DFT results

[r2SCANh] perovskite InBiO3 (Pna21, No. 33): calculated minimum vertical gap between the valence and conduction bands = 4.33 eV, crystallographic density Dx = 8.79 g cm⁻³
[DFT (r2SCAN)] Si8B12P (P-1, No. 2), no spin: calculated minimum vertical gap between the valence and conduction bands = 1.10 eV
[hybrid DFT (HSE06)] MgSi7As2 (I-4m2, No. 119): calculated minimum vertical gap between the valence and conduction bands = 0.70 eV, calculated SOC-corrected band gap = 0.68 eV
[hybrid DFT (HSE06)] Rb4Ti2NH2OF15 (P1): calculated minimum vertical gap between the valence and conduction bands = 5.01 eV